DFT results

rev-vdW-DF2 gives NbNI (space group P-6m2) a density of states within about 0.2 eV of the Fermi level of 0.695 states/eV per atom.
optB86b-vdW predicts that InNbS4 (space group P-6m2) (+3% uniaxial strain along [11-20], other dimensions held) has a density of states within about 0.2 eV of the Fermi level of 1.074 states/eV per atom.
r2SCAN gives tantalum nitride (space group P-62m) (+1.5% biaxial strain in the (0001) plane) a density of states within about 0.2 eV of the Fermi level of 0.087 states/eV per atom.
PBE predicts that Ru3Pt (space group P-6m2) (-1.5% biaxial strain in the (0001) plane) has a density of states within about 0.2 eV of the Fermi level of 1.026 states/eV per atom.